First-principles data

At the DFT (r2SCAN) level, holmium osmium oxide (Ho6OsO12) (R-3) shows a max. spin moment in a sphere (excl. 4f moments) of 0.90 μB. At the hybrid DFT (HSE06) level, cesium magnesium uranium selenide (Cs2MgU2Se6) (C2/m) shows a theoretical energy band gap of 2.1 eV.